Computed values

With r2SCAN+U, we obtain for sarcopside-type Fe₃(PO₄)₂ a rms displacement at 298 K (O, a) of 0.093 Å, a rms displacement at 298 K (O, b) of 0.084 Å and a rms displacement at 298 K (O, c) of 0.091 Å.